Simulation summary

NbW2Mo4 (Fmmm)
functional: PET-OMat-S (machine-learned potential)
volume: 16 Å^3/atom